## H3O⁺-assisted Si–O scission of Si(NH2)(OH)2-OSiH3 (SiON cluster model) by HF in water, 3 further explicit waters, etchant at 1 mol/L, its parts already together, an alternative to the lowest path found, associative path
ωB97M-V/C-PCM//B3LYP-D4 results
remark: this method missed its lab check
Δ‡G at 25 °C (greatest increase from the reactants or any preceding local minimum): 43.4 kJ/mol

## HZO (Pc, monoclinic), complex formed by an interstitial H atom and C replacing O, polar orthorhombic phase, Hf and Zr in alternate (001) planes, charge 0, spin 1/2, on the O site with 2 Hf and 1 Zr at a mean 2.11 Å, about C1 symmetry, nucleus: O with 2 Hf at 2.04 to 2.19 Å and 1 Zr at 2.14 Å, 2.63 Å from the atom with the most spin
HSE06 results
remark: this charge is never the stable one
net p-electron spin within the atom's projector augmented-wave sphere: 0.043 electrons

## MoF6(a) + H(a) → MoF5(a) + HF(a) on Mo5Si3(110) (Si-terminated)
harmonic transition-state theory on r2SCAN+rVV10//rev-vdW-DF2 results
remark: the same calculation in rev-vdW-DF2 missed its lab check on barriers; a much lower path may exist; DFT didn't follow the whole path
log10 of the forward rate constant in s⁻¹ at 200 °C, per site at unit coverages: -9.2
log10 of the forward rate constant in s⁻¹ at 300 °C, per site at unit coverages: -5.4
log10 of the forward rate constant in s⁻¹ at 400 °C, per site at unit coverages: -2.7
300 °C reverse rate constant per site at unit coverages, log10(k/s⁻¹): -1.1

## F_O in amorphous In-Ga-Zn-O (In:Ga:Zn = 5:1:3), at an O site originally bonded to Zn at 2.10 Å, In at 2.10 Å, In at 2.12 Å, In at 2.33 Å, Fermi level at the conduction band minimum, against ½F2 and ½O2
HSE06 (relaxed in HSE06) results
remark: a learned potential made the glass; not checked against measurements; one site in one model; the ion has left its site, so it's more like an interstitial near a neutral vacancy
ΔEf (charge -1): 0.48 eV

## H-for-O substitution in the TaN(001)/a-SiO2/TaN(001) stack (excess O: 4.0 nm⁻²), 2.6 Å from the electrode's outer plane at interface 1, at a site bonded to 1 Si + 1 Ta, 8.0×10¹³ per cm²
PBEsol results
remark: one site in one model; not checked against measurements
defect formation energy, EF set by the metal electrode, μ from the total energies of the H2 and O2 molecules: 4.52 eV

## PH3 adsorption on OH- and H-covered Ge(100)-2×1, one OH and one H per dimer, all OH on the same side of the row, coverage 0.78 per nm², intact
r2SCAN+rVV10 results
net Bader charge of the adsorbate: 0.04 e
change in vacuum level on adsorption: -0.18 eV

## F⁻-induced Ge-Ge bond breaking in GeH(GeH3)2-GeH3 (a germanium cluster model) in water, 3 further explicit waters, etchant at 1 mol/L, direct path with no adduct
ωB97M-V/C-PCM//B3LYP-D4 results
remark: this method missed its lab check
relative Gibbs energy of the pre-reactive complex (25 °C, separated reactants as zero): 47.5 kJ/mol
Gibbs energy at 25 °C of transition state 1 (Ge–F formation with Ge–Ge scission) with respect to the infinitely separated reactants: 135.3 kJ/mol
G(intermediate) − G(separated reactants) at 25 °C (bond broken, new group on the center): 134.3 kJ/mol
ΔG_TS2 (Ge-O bond forming + H transfer, T = 25 °C, relative to the free reactants): 154.7 kJ/mol
Gibbs free energy of the product complex relative to the separated reactants at 25 °C: 75.6 kJ/mol

## CsRu2As2 (I4/mmm), r2SCAN structure
LAK + Boltzmann transport with a constant mean free path results
remark: the same calculation in r2SCAN missed its lab check; so anisotropic that a polycrystal's value can lie far from the mean
initial slope dρ_H/dB of the ordinary Hall resistivity for B ∥ a at 295 K (negative if electron-like): 4.47 ×10⁻¹⁰ m³/C
low-field ordinary Hall coefficient RH at 295 K for B ∥ c: 5.66 ×10⁻¹⁰ m³/C
295 K ordinary Hall coeff. (low field, avg. over directions, − for electrons, + for holes): 4.87 ×10⁻¹⁰ m³/C

## bare Si(001)-2×1, band of the Si-Si stretch of SiH2 bonded to Si (one mode per cell) at the reacting site after the step Si2H6(g) → Si2H5* + H* (at the two atoms of one dimer (bare Si and bare Si)), 2.4 nm² cell
PBEsol results
remark: the product may have lower forms
mean bond length ⟨r⟩ of the stretching bonds: 2.348 angstrom

## tetragonal (P42/nmc) HfO2 with Y on 12.5% of the cation sites and compensating vacancies on 3.12% of the O sites, with the dopants clustered on neighbouring sites, stress-free, Hf28Y4O62 cell
r2SCAN+rVV10 results
effective coordination number of Y: 6.9
average first-shell bond length of Y: 2.288 angstrom
effective coordination number of Hf: 6.7
average first-shell bond length of Hf: 2.141 angstrom
effective coordination number of O: 3.4
average first-shell bond length of O: 2.153 angstrom

## free-standing ZrO2 slab (parent phase: polar orthorhombic Pca21, orientation: (011), cation layers: 3), polar axis c, bare, faces named by its polarization as cut
HSE06 on r2SCAN+rVV10 geometries results
remark: not checked against measurements
total energy of the corresponding bulk phase relative to the bulk m-phase (P21/c): 62.7 meV per cation

## gas-phase reaction Si(vinyl)4 → SiH(vinyl)3 + C2H2
ωB97M-V//PBE0-D3(BJ) results
remark: not checked against measurements
Δ‡H at 298 K (one step): 371.3 kJ/mol
one-step activation free energy at 298 K and 1 bar: 371 kJ/mol
one-step activation free energy at 500 K and 1 bar: 370 kJ/mol
one-step activation free energy at 700 K and 1 bar: 369 kJ/mol